Simulation summary

HSE06 on r2SCAN+rVV10 geometries run on a 6-layer stack of WSe2 in AbA BcB CaC AbA BcB CaC stacking, sites lettered from the bottom, anions in capitals (remark: not checked against measurements) finished: valence band maximum relative to the vacuum above (at Γ) = -5.312 eV, share of the valence band maximum on layer 1 from the bottom = 0.00 %, share of the valence band maximum on layer 2 from the bottom = 2 %, share of the valence band maximum on layer 3 from the bottom = 11 %, share of the valence band maximum on layer 4 from the bottom = 31 %, share of the valence band maximum on layer 5 from the bottom = 42 %
DFT (LDA) run on AbA BcB-stacked MoS2 bilayer at 0° twist, layers pressed together at 8 GPa, registry given from bottom to top, anions as capital letters (remark: not checked against measurements) finished: valence band maximum relative to the vacuum above = -5.145 eV, conduction band minimum relative to the vacuum above = -4.542 eV